We ran r2SCAN molecular dynamics on one impact of a neutral 50 eV Ar atom on β-Si3N4(0001) with 6.0 NH2 and 6.0 NH per nm², after 4.0 exchanges per nm² of NH2 for F (incident along the normal, aimed at a point 0.1 Å from the highest Si atom, on a line that passes 0.54 Å from H 0.8 Å above the top and 0.95 Å from N at the top, slab at 0 K, depths below the host's highest atom, negative above it) (remark: one trajectory, not a mean) and found that its depth coordinate of the projectile at time 29.5 fs is 0.02 Å, its depth coordinate of the projectile at time 31.7 fs is 0.17 Å, its depth coordinate of the projectile at time 57.2 fs is 0.21 Å, its depth coordinate of the projectile at time 74.9 fs is -0.29 Å, its depth coordinate of the projectile at time 92.5 fs is -0.85 Å and its depth coordinate of the projectile at time 126 fs is -1.96 Å.